{"compound": "C6H6S4", "space_group": "P21", "method": "HSE06+D3", "d_avg (S site to first-shell neighbours) [Å]": 1.709}
{"compound": "PbGd2NiO5", "space_group": "Immm", "method": "DFT (r2SCAN)", "remark": "doubtful: it includes the strain energy of another functional's geometry", "E_f [eV/atom]": -2.52}